First-principles data

Fr4InCrCl8 [Cmmm] / r2SCAN+U / largest atomic moment 2.92 μB / magnetisation 0.00 T / lead of parallel spins over the best other order -18 meV per magnetic atom
double perovskite La2MnCrO6 / r2SCAN meta-GGA / largest atomic moment 3.27 μB / magnetisation 0.00 T / lead of parallel spins over the best other order -30.8 meV per magnetic atom